Calculated properties

* α-NbO2 [I41/a], Si on O's site, on the 16f site with 3 Nb neighbours at a mean 2.04 Å: r²SCAN (remark: this charge state isn't settled) closest silicon–oxygen distance, charge state +6 1.68 angstrom, silicon displacement from the lattice site in the +6 charge state 1.70 angstrom, closest silicon–oxygen distance, charge state +4 1.68 angstrom, silicon displacement from the lattice site in the +4 charge state 1.61 angstrom, closest silicon–oxygen distance, charge state +2 1.72 angstrom, silicon displacement from the lattice site in the +2 charge state 1.52 angstrom
* 4H-SiC, vanadium atom occupying a silicon lattice site next to a fluorine atom occupying a carbon lattice site, 4H polytype, charge +3, spin 1/2, on the quasi-cubic site of C and the quasi-cubic site of Si, about C1 symmetry: r²SCAN on HSE06 geometries total spin population on the C atoms 0.02 electrons, total spin population on the F atoms 0.00 electrons, total spin population on the Si atoms 0.05 electrons, total spin population on the V atoms 0.93 electrons
* initially bare W(110), then modified (added H: 10.6 per nm²), recoil ejection of W from the surface, kick along the outward normal to the W atom, which has 10 W-W and 3 W-H bonds to the surface and lies 1.06 Å below the highest atom, 0.85 nm² cell at 0 K, one trajectory after a recoil of 11.64 eV: r²SCAN molecular dynamics attractive force drawing W back to the surface after 161.51 fs 1.11 eV/Å, attractive force drawing W back to the surface after 208.18 fs 0.56 eV/Å, attractive force drawing W back to the surface after 261.05 fs 0.24 eV/Å
* the aqueous oxidation of the Si-C bond of Si(OSiH3)(OH)2-CH3 (a cluster model of a low-k organosilicate) by H2SO5, 3 further explicit waters, etchant at 1 mol/L, its parts already together, multistep oxidation: LC-ωPBE-D3(BJ)/SMD//B3LYP-D4 (remark: this method missed its lab check; the change with temperature is unreliable) log₁₀(k_TST/s⁻¹) per bond (80 °C, [preassociated etchant] = 1 M) -14.5, log₁₀(k_TST/s⁻¹) per bond (130 °C, [preassociated etchant] = 1 M) -12.3
* HfO2 on (001) silicon, Si atom (bonded to 1 N at 1.83 Å and 3 Si at 2.34 to 2.47 Å; bonded to the added N; 1.7 Å into the Si from the interface) at a Si dangling bond (backed by three Si) with N in place of the Si (charge 0; 1.0 Å into the Si from the interface) in a stack: PBEsol ΔSCF on HSE06 geometries (remark: atoms' shifts narrowly missed their lab check; one small model of the interface; the frozen core made Si's shifts 12% too large in test molecules) ΔBE (Si 2p, same atom, with defect minus without) 0.82 eV, initial-state component of the Si 2p CLS vs. the same atom in the defect-free cell 0.86 eV, contribution of final-state screening to the silicon 2p XPS shift compared with the same atom without the defect -0.04 eV
* dissociation of adsorbed SiBrI3 into adsorbed SiI3 and adsorbed Br on the Si-terminated (021) surface of ZrSi2 (c < a < b setting): RPBE//rev-vdW-DF2 (remark: not checked against measurements; an adsorbed state has a lower form, perhaps behind a barrier) ΔrE for separately adsorbed species -1.57 eV
* an intermediate of the gas-phase reaction Mo(N(CH3)2)4 + cyclo[NHSiH2NHSiH2] → Mo(NHSiH2NHSiH2N(CH3)2)(N(CH3)2)3, singlet, whose only reacting bonds are the old Mo-N and the old Si-N and the new Si-N, off the path; second reactant: a molecular model of a silazane ring of two Si; surface modeled: silicon nitride: PW6B95-D3(BJ)//ωB97X-D3(BJ) (remark: not checked against measurements; a structure keeps a stray imaginary mode) enthalpy relative to the separated reactants at 298 K -48.6 kJ/mol
* silicon-rich hydrogenated amorphous silicon nitride (SiN:H) with 13% H (modelled as Si52N56H16), reaction Si-H + NH3 → Si-NH2 + H2 of one molecule with one Si-H bond, at one 1.48 Å bond picked as typical, with the attacked Si bonded to H at 1.48, N at 1.75, N at 1.77 and Si at 2.41 Å, and the leaving H to 1 Si, in the product: r²SCAN+rVV10 (remark: the glass is a bond-switching model; other bonds change too) distance between the attacked Si and the N of the molecule 1.77 angstrom
* CH3OH_ads → CH3O_ads + H_ads on aluminum-terminated Ni2Al3(10-11): harmonic transition-state theory on r²SCAN+rVV10//rev-vdW-DF2 (remark: the same calculation in rev-vdW-DF2 missed its lab check on barriers) log10 of the rate constant of the forward reaction in s⁻¹ at 200 °C 10.7, log10 of the rate constant of the forward reaction in s⁻¹ at 300 °C 11.0, log10 of the rate constant of the forward reaction in s⁻¹ at 400 °C 11.3, log10 of the reverse rate coefficient in s⁻¹ per surface site at 300 °C, for unit coverages of the reacting species -2.9, log10 of the reactive uptake coefficient per gas-surface collision at T = 300 °C 0.0
* additional Cl atom in a-TiN, in one cell, at the highest saddle of the easiest endless path, with nearby atoms Ti 2.34, Ti 2.39, Ti 2.44, N 2.55, N 2.60, Ti 2.62, N 2.68, Ti 2.97 Å away, without zero-point energy: PBEsol on rescaled r²SCAN geometries (remark: not checked against measurements; the glass itself settled at a site, which makes this unsure; a most stable site has a host atom moved to another place, and a lower one may have been missed; one hop may have a higher saddle; an unconverged hop may be higher; for H in metallic glasses such barriers are mostly above the measured ones; a learned potential made the glass) diffusion activation energy ED 3.43 eV
* cation-codoped polar orthorhombic HfO2 containing Mg (3.12% of cation sites) and Nb (6.25% of cation sites), stress-free, one quasi-random Hf29Nb2MgO64 cell: LDA (remark: not checked against measurements) ε∞ (mean) 5.26
* trisilylamine adsorbed on Si(110), with one H on each top Si atom, coverage 0.80 per nm², intact: RPBE-D3//r²SCAN+rVV10 (remark: not checked against measurements) adsorption energy (negative if bound) -0.38 eV
* bare Ti(0001), ordered monolayer of the phosphonic acid C18H39O3P (R-PO(OH)2 → RPO3H* + ½ H2, R = octadecyl), 3.85 molecules per nm², 2 per cell: rev-vdW-DF2 (remark: this kind of calculation missed its lab check; r2SCAN+rVV10's magnetism here may be an artefact; such changes were mostly too negative; a packing that reacted further is lower, so the layer may not last; without spin, though the layer may be magnetic) Φ_coated − Φ_uncoated -2.23 eV
* gallium zinc oxide (amorphous, 2 Ga per 1 Zn), O atom (of a hydroxyl; neighbours Ga at 1.90 Å (which has 4 O), Zn at 1.98 Å (4 O), Zn at 2.46 Å (3 O); H at 0.987 Å; 0.99 Å from the defect) at interstitial H (charge -1; as a hydroxyl; nearest metals Ga at 2.4 Å, Zn at 2.5 Å, Zn at 2.6 Å, Zn at 2.6 Å and Ga at 2.7 Å): HSE06 ΔSCF on r²SCAN geometries (remark: a learned potential made the glass; metals trap two of the electrons; includes a lasting rearrangement of the glass; without the cell's charged background, about 0.2 eV higher per unit of positive charge) ΔBE(O 1s) relative to the O mean in the defect-free film 1.35 eV
* near-interfacial V_O defect with one H atom added, a-SiO2 on a-InGaZnO4, 3.1 Å into the amorphous InGaZnO4 from interface 2: HISS (remark: one site in one model; a metastable level in HSE06; the passivant doesn't stay bonded at the defect; its depth differs with its charge; the same calculation in HSE06 missed its lab check) +2/+1 trap level above the valence band edge of amorphous InGaZnO4 2.35 eV
* amorphous As2Se3, one CH4 molecule, at one cell's lowest site, centred 2.63 Å from the nearest atom of the undisturbed glass, closest contact H to Se 2.70 Å, at rest: r²SCAN+rVV10 (remark: a learned potential made the glass) 7th highest harmonic vibrational wavenumber of the guest in the rigid glass 1310 cm^-1, 8th highest harmonic vibrational wavenumber of the guest in the rigid glass 1290 cm^-1, 9th highest harmonic vibrational wavenumber of the guest in the rigid glass 1290 cm^-1, 10th highest harmonic vibrational wavenumber of the guest in the rigid glass 280 cm^-1, 11th highest harmonic vibrational wavenumber of the guest in the rigid glass 270 cm^-1, 12th highest harmonic vibrational wavenumber of the guest in the rigid glass 230 cm^-1
* V_O in a-In-W-Zn-O (In:W:Zn = 3:1:2), mean over sites: HISS (remark: a learned potential made the glass; not checked against measurements; single trapped electrons weren't searched, and may be lower in hybrids; some of its traps are shallow in r2SCAN, and may ionise in a larger cell; at some sites another trap is over 1 eV lower) transition level (+2/0) below Ec 0.55 eV, thermodynamic transition level ε(+2/0) measured downwards from the CBM, after any downhill hop in each charge state 0.46 eV
* GaP, chlorine atom occupying a phosphorus lattice site (Cl_P), neutral, Cl relaxed off the site, 1e20 defects/cm³: HSE06 (partly with r²SCAN force constants) + T-matrix and Boltzmann transport (remark: the same calculation in r2SCAN missed its lab check; rough, as an atom is too loosely held to be harmonic) relative decrease in lattice thermal conductivity κL at 300 K 79 %, defect-induced thermal resistivity at 300 K 33 m K/kW
* alpha-quartz GeO2 [P3121], Mg on Ge's site, net spin 1 μB at charge +1 and 0 μB at charge 0: HISS (remark: it has rearranged away from the named sites; the same atoms are lower as another defect; this method missed its lab check) donor level (+1/0) above Ev 2.31 eV, donor level (+1/0) below Ec 4.61 eV
* indium zinc oxide (amorphous, 2 In per 1 Zn), O atom (bonded to 2 In and 1 Zn; 2.77 Å from the defect) at interstitial H (charge -1; as H on metal; nearest metals Zn at 2.0 Å, In at 2.0 Å, Zn at 2.0 Å, Zn at 2.3 Å and Zn at 3.1 Å): LAK on r²SCAN geometries (remark: such values missed their lab check; a learned potential made the glass; it may ionize in a larger cell; usually not the lowest form at this charge) oxygen-17 quadrupolar coupling C_Q 4.08 MHz
* reaction Mn(NH2)(CO)3(g) + e⁻ → Mn(NH2)(CO)2⁻(g) + CO⁺(g) + e⁻: CCSD(T)//ωB97X-D3(BJ) (remark: not checked against measurements; some of this molecule's thresholds have a large triples correction; a ground state's spin is unsure) thermodynamic threshold energy at 0 K 14.30 eV
* CaF2 [Fm-3m], Sn migration by the interstitial mechanism, path: the lowest for long-range travel, charge 0: r²SCAN (remark: depends on the cell's size; a rival form or path lies close; not checked against measurements) migration volume (positive if pressure raises the barrier) 6.7 Å³, lowest slope of migration energy vs. tensile biaxial strain in the (001) plane among hop orientations -140 meV/%, dE_m/dε for in-plane biaxial strain, (001) plane (ε > 0 in tension, max. over orientations) 55 meV/%, lower limit over orientations of the slope of hopping barrier versus tensile strain, uniaxial loading along [110] -158 meV/%, maximum strain derivative of the migration barrier over orientations, uniaxial stress along [110] (tensile strain positive) 84 meV/%
* the reaction AlH2(acac)* → AlH2* + acac* on Al/Ru-terminated RuAl(110), acac: acetylacetonate: RPBE//rev-vdW-DF2 (remark: this method puts whole depositions too far uphill) ΔrE for separately adsorbed species 2.13 eV
* AlN, aluminum vacancy next to a sulfur atom occupying a nitrogen lattice site (V_Al–S_N), charge -1, spin 1/2, about C1 symmetry, nucleus: Al with 3 N at 1.86 to 1.88 Å and 1 S at 2.23 Å, 5.16 Å from the atom with the most spin: DD-PBE0 on HSE06 geometries (remark: rough, as it's sensitive to the k-mesh; the isotropic part lacks core polarization) ²⁷Al isotropic hyperfine coupling constant 3.25 MHz, axial part b of the aluminum-27 hyperfine interaction (A∥ = A_iso + 2b) 1.55 MHz